Calculated properties

[r2SCAN+rVV10] hexagonal NiAs(101̄0)/cubic NiAl(111) interface, lattice match 3: work per unit area to separate the interface into two free surfaces = 2.48 J m-2, shortest interatomic distance across the interface = 2.23 Å, contact potential difference Φ(NiAs) − Φ(NiAl) = 0.611 eV
[r2SCAN+rVV10 with HSE06 band edges] cubic KTaO₃(110) with a rhombohedral GaF₃(101̄4) overlayer: valence band discontinuity ΔEv (positive if higher in GaF₃) = -3.35 eV, conduction band discontinuity ΔEc (positive if higher in GaF₃) = 0.981 eV
[r2SCAN+rVV10] cubic CoSi₂(110)/cubic YPt₃(100) interface, lattice match 3: work per unit area to separate the interface into two free surfaces = 4.11 J m-2, shortest interatomic distance across the interface = 2.27 Å, contact potential difference Φ(CoSi₂) − Φ(YPt₃) = -0.381 eV
[r2SCAN+rVV10 with HSE06 band edges] orthorhombic GeSe(100) with a hexagonal WC(101̄1) overlayer (remark: this method failed a lab check: a barrier's change between two metals on one substrate): n-type SBH = 0.193 eV, p-type SBH = 1.14 eV
[r2SCAN+rVV10] trigonal Ni₂In₃(011̄1)/cubic Sr₃SnO(110) interface: work per unit area to separate the interface into two free surfaces = 1.07 J m-2, shortest interatomic distance across the interface = 2.77 Å, contact potential difference Φ(Ni₂In₃) − Φ(Sr₃SnO) = 2.43 eV
[r2SCAN+rVV10] cubic Mo₃Si(111)/orthorhombic Pb₃O₄(110) interface: shortest interatomic distance across the interface = 1.78 Å, interface dipole Δ = -0.162 eV
[r2SCAN+rVV10 with HSE06 band edges] cubic GaAs(110) with a rhombohedral AlF₃(101̄4) overlayer: valence band discontinuity ΔEv (positive if higher in AlF₃) = -7.30 eV, conduction band discontinuity ΔEc (positive if higher in AlF₃) = 2.14 eV
[r2SCAN+rVV10 with HSE06 band edges] GaSe on HfNI (remark: this method failed a lab check: barrier for holes): valence band discontinuity ΔEv (positive if higher in HfNI) = 1.11 eV
[r2SCAN] a-SiO₂ with a Sc₃Au metal gate (remark: a learned potential made the glass): EWF = 3.37 eV, vacuum WF of the gate electrode with the dielectric removed = 3.02 eV, unrelaxed Wad = 3.38 J m-2
[r2SCAN+rVV10 with HSE06 band edges] antifluorite Li₂O(111) with a perovskite YScO₃(110) overlayer: valence band discontinuity ΔEv (positive if higher in YScO₃) = -0.858 eV, conduction band discontinuity ΔEc (positive if higher in YScO₃) = -1.22 eV
[r2SCAN+rVV10] cubic RhSi(111)/TiO₂(110) (P4₂/mnm) interface (remark: this method failed a lab check: work of separation): work per unit area to separate the interface into two free surfaces = 1.05 J m-2
[r2SCAN+rVV10] bcc Ta(110)/hexagonal TaSi₂(101̄0) interface: work per unit area to separate the interface into two free surfaces = 4.89 J m-2, shortest interatomic distance across the interface = 2.49 Å, contact potential difference Φ(Ta) − Φ(TaSi₂) = 0.486 eV
[r2SCAN+rVV10] P42/mnm CrO2(100) on Fm-3m SrSe(100): shortest interatomic distance across the interface = 2.39 Å, interface dipole Δ = 1.69 eV
[r2SCAN+rVV10] P-62m Pd2Si(10-10) on Fm-3m Cu(111), fit 3: work per unit area to separate the interface into two free surfaces = 3.00 J m-2, shortest interatomic distance across the interface = 2.33 Å, contact potential difference Φ(Pd₂Si) − Φ(Cu) = -0.204 eV
[r2SCAN+rVV10] tetragonal LaOBr(001)/rhombohedral KYS₂(101̄4) interface: work per unit area to separate the interface into two free surfaces = 0.444 J m-2, shortest interatomic distance across the interface = 3.00 Å, interface dipole Δ = 0.317 eV
[r2SCAN+rVV10 with HSE06 band edges] fluorite CaF₂(111) with a scheelite CaWO₄(112) overlayer: valence band discontinuity ΔEv (positive if higher in CaWO₄) = 0.827 eV, conduction band discontinuity ΔEc (positive if higher in CaWO₄) = -3.08 eV
[r2SCAN+rVV10 with HSE06 band edges] cubic KMgF₃(100) with an orthorhombic LaRh(010) overlayer (remark: this method failed a lab check: a barrier's change between two metals on one substrate): n-type SBH = 2.70 eV, p-type SBH = 7.09 eV
[r2SCAN+rVV10 with HSE06 band edges] tetragonal GeO₂(100) with a β-KBiS₂(101̄4) overlayer: valence band discontinuity ΔEv (positive if higher in KBiS₂) = 2.51 eV, conduction band discontinuity ΔEc (positive if higher in KBiS₂) = 0.449 eV
[r2SCAN+rVV10] P21/c Pb2O3(100) on Pnma YScO3(001): work per unit area to separate the interface into two free surfaces = 1.11 J m-2, shortest interatomic distance across the interface = 2.21 Å, interface dipole Δ = -0.0899 eV
[r2SCAN+rVV10] cubic CaO(100)/cubic GaN(110) interface: work per unit area to separate the interface into two free surfaces = 0.877 J m-2, shortest interatomic distance across the interface = 1.96 Å, interface dipole Δ = -1.97 eV
[r2SCAN+rVV10] hexagonal Re(101̄0)/orthorhombic BaGeO₃(001) interface, lattice match 2: shortest interatomic distance across the interface = 2.21 Å, interface dipole Δ = 3.62 eV
[r2SCAN+rVV10] VNi₂Te₂ (2L) (remark: this method failed a lab check: work of separation): energy per unit area required to separate the layers = 0.394 J m-2
[r2SCAN+rVV10] rutile RuO₂(101)/orthorhombic TlF(001) interface, lattice match 2 (remark: this method failed a lab check: work of separation): work per unit area to separate the interface into two free surfaces = 0.862 J m-2
[r2SCAN+rVV10 with HSE06 band edges] rhombohedral Ga₂O₃(0001) with an α-Cr₂O₃(0001) overlayer: valence band discontinuity ΔEv (positive if higher in Cr₂O₃) = 1.42 eV, conduction band discontinuity ΔEc (positive if higher in Cr₂O₃) = 1.33 eV
[HSE06] thortveitite-type dicalcium diarsenate (C2/m, no. 12): theoretical minimum vertical gap between the valence and conduction bands = 5.71 eV, theoretical E_gap with SO coupling = 5.71 eV
[r2SCAN+rVV10] Nb₂O₅(111)–Pb(111) interface: interfacial distance = 2.41 Å
[r2SCAN+rVV10] WO₃(001)–Pt(111) interface: interfacial distance = 1.95 Å
[r2SCAN+rVV10 with HSE06 band edges] SiO₂(110) (I4̄2d) with a cubic antiperovskite Ca₃PN(110) overlayer, lattice match 2: valence band discontinuity ΔEv (positive if higher in Ca₃PN) = 5.91 eV, conduction band discontinuity ΔEc (positive if higher in Ca₃PN) = -0.294 eV
[HSE06] SrS3 (P-421m): theoretical energy band gap = 2.58 eV
[r2SCAN] Au dissolved in Cu at 550 K: Gibbs energy of GB segregation = -0.324 eV, segregation energy at the most favorable site = -0.631 eV, misfit volume ΔV = 7.04 Å3
[r2SCAN+rVV10 with HSE06 band edges] vertical WS₂/PtSeS heterostructure of monolayers: conduction band discontinuity ΔEc (positive if higher in WS₂) = 0.760 eV
[r2SCAN] IrPb on amorphous SiO2 (remark: a learned potential made the glass): EWF = 3.99 eV, vacuum WF of the gate electrode with the dielectric removed = 3.92 eV, unrelaxed Wad = 0.077 J m-2